Calculated properties

crystal, space group, method, volume [Å³/atom]
NaTbSe2, R-3m, r2SCAN+rVV10, 25.3
Be2Cl8Cs3Na, "P-3m1, No. 164", r2SCAN+rVV10, 28.2
KPuS3Zn, "Cmcm, No. 63", r2SCAN+rVV10, 25.0
F7Pu2Rb2, "Cmmm, No. 65", r2SCAN+U, 20.0